First-principles data

| Compound | Case | Theory | Remark | Result |
|---|---|---|---|---|
| surface reaction MoO2I2* + H* ⟶ MoO2I* + HI* on the Mo(321) slab | - | optB88-vdW//rev-vdW-DF2 | this method puts whole depositions too far uphill | reaction energy (each species adsorbed separately) 2.27 eV |
| bare (111) face of copper | reaction MoCl5 → MoCl4* + Cl* at a full inhibitor layer of 3-hexyne (bound by hexyne → C6H9* + ½ H2; 2.7 per nm²), supercell area of 1.48 nm² | optB88-vdW//r2SCAN+rVV10 | not checked against measurements; the inhibitors move aside, over an unknown barrier | reaction energy (from the separated reactants to the adsorbed products) -2.09 eV |
| CH2C(C)C(C)CH2O* → CH2C(C)C(C)CH2* + O* on Ru(0001) precovered with 11.8 O/nm² | A = 1.02 nm² | r2SCAN+rVV10//rev-vdW-DF2 | not checked against measurements | reaction energy (each species adsorbed separately) -0.78 eV |
| a-TiO2 with an OH site density of 4.1 sites/nm² | reaction C4H10O3P* + H2 → BuPO3H2 + H* at a full inhibitor layer of butylphosphonic acid (bound by BuPO3H2 + OH* → PC4H10O3* + H2O; 3.4 per nm²), supercell area of 1.46 nm² | optB88-vdW//r2SCAN+rVV10 | r2SCAN+rVV10 missed its lab check on layers' densities and losses; one patch of a glass that a learned potential made | reaction energy (from the separated reactants to the adsorbed products) 1.83 eV; reaction energy (from the separated reactants to the separated products) 3.52 eV; desorption energy of the gaseous product 1.69 eV |
| α-cristobalite SiO2(101) with 4.9 single silanols per nm² | reaction O-Sn(NMe2)3* + OH → O-Sn(NMe2)2(NMeCH2)* + H2O (hydrogen abstraction by a radical; following O-H* + Sn(NMe2)4 → O-Sn(NMe2)3* + HNMe2; the grafted Sn is bonded to one O of the surface), 1.63 nm² cell | r2SCAN+rVV10 | not checked against measurements | reaction energy (from the separated reactants to the separated products) -1.28 eV; reaction energy (from the separated reactants to the separated products, at the best site found) -1.60 eV; reaction energy (from the separated reactants to the adsorbed products, before desorption) -1.83 eV; desorption energy of the gaseous product 0.56 eV |
| the reaction CH2CHCHCH2O* → CH2CHCHCHO* + H* on Ir(211) | - | r2SCAN+rVV10//rev-vdW-DF2 | not checked against measurements | reaction energy (each species adsorbed separately) -0.84 eV |
| reaction TiCpCl2* → TiCpCl* + Cl* on Si-terminated C54-TiSi2(111) | - | RPBE//rev-vdW-DF2 | this method puts whole depositions too far uphill | reaction energy (each species adsorbed separately) 0.01 eV |